DFT results

[r2SCAN + SOC] monoclinic Al₂P₄Sr₃ in No. 15, CB electrons: thermopower at 300 K for a doping level of 1e+18 cm⁻³ = -465 μV K⁻¹, thermopower at 300 K for a doping level of 1e+19 cm⁻³ = -270 μV K⁻¹, thermopower at 300 K for a doping level of 1e+20 cm⁻³ = -111 μV K⁻¹, thermopower at 300 K for a doping level of 1e+21 cm⁻³ = -64 μV K⁻¹